r²SCAN+rVV10 run on SrZn2Sb2(100) surface (#62) finished: ionization energy = 3.78 eV
r²SCAN+D4 run on AlVTe2O8(100) surface (#14) finished: ionization energy = 7.45 eV
DFT (r2SCAN) run on 6H-BaTiO3(10-14) surface finished: ionization energy = 5.44 eV
DFT (r2SCAN) run on Rb3ReO5(010) surface (#14) finished: ionization energy = 3.90 eV
DFT (r2SCAN) run on Cs2WO3(TeO3) (#11), (100) facet finished: ionization energy = 4.57 eV
DFT (r2SCAN) run on Cs2VSe3(111) surface (#63) finished: ionization energy = 3.48 eV
DFT (r2SCAN) run on GaAl4N5(100) surface (#119) finished: ionization energy = 5.68 eV
DFT (r2SCAN) run on BaYAlTiO6(010) surface (#7) finished: ionization energy = 5.86 eV
DFT (r2SCAN) run on Zn3Ga4N6(031) surface (#58) finished: ionization energy = 5.43 eV
DFT (r2SCAN) run on RbPbNb3MoO12(11-20) surface (#160) finished: ionization energy = 6.91 eV
DFT (r2SCAN) run on HfTa2TeO10(001) surface (#119) finished: ionization energy = 6.60 eV
r²SCAN+rVV10 run on Al2BiAs (I-42d), (110) surface finished: ionization energy = 5.01 eV
DFT (r2SCAN) run on berlinite (AlPO4) (P3121), (01-12) surface finished: ionization energy = 8.26 eV
r²SCAN+rVV10 run on CsZnInAs2(001) surface (#119) finished: ionization energy = 1.81 eV
r²SCAN+rVV10 run on SrPdO3(001) surface (#62) finished: ionization energy = 5.71 eV
DFT (r2SCAN) run on Na2BiInSe4(011) surface (#13) finished: ionization energy = 4.96 eV
DFT (r2SCAN) run on LiAl2PS2(001) surface (#119) finished: ionization energy = 4.21 eV
r²SCAN+rVV10 run on BiIn2S4(100) surface (#126) finished: ionization energy = 6.50 eV
DFT (r2SCAN) run on ScAl(BO3)2(10-14) surface (#148) finished: ionization energy = 7.34 eV
DFT (r2SCAN) run on LaYTi2O5S2 (P4/nmm), (001) surface finished: ionization energy = 6.48 eV
DFT (r2SCAN) run on ilmenite-type MgSnO3(0001) surface (#148) finished: ionization energy = 6.21 eV
r²SCAN+rVV10 run on SnGe4Se5(100) surface (#62) finished: ionization energy = 4.92 eV
r²SCAN+rVV10 run on β-MnS(110) surface finished: ionization energy = 5.82 eV
r²SCAN+rVV10 run on α-As2Te3 (C2/m), (100) surface finished: ionization energy = 4.88 eV
DFT (r2SCAN) run on CaGa4O7(111) surface (#15) finished: ionization energy = 6.32 eV
DFT (r2SCAN) run on BeGaBO4 (I-4), (100) surface finished: ionization energy = 7.81 eV
DFT (r2SCAN) run on HgS(010) surface (#62) finished: ionization energy = 6.08 eV; vs lab value: HgS (phase not stated): ionisation energy 5.9 eV (photoelectric threshold)
r²SCAN+rVV10 run on VTcN4H4 (Pbcm), (001) surface finished: ionization energy = 2.83 eV
r²SCAN+rVV10 run on HgZn3Se4(010) surface (#31) finished: ionization energy = 5.82 eV
r²SCAN+rVV10 run on WOF4(110) surface (#79) finished: ionization energy = 10.39 eV
r²SCAN+rVV10 run on Tl2PdAs4Se6S2 (C2/m), (110) surface finished: ionization energy = 5.39 eV
DFT (r2SCAN) run on LuO(NO3) (#82), (001) facet finished: ionization energy = 7.00 eV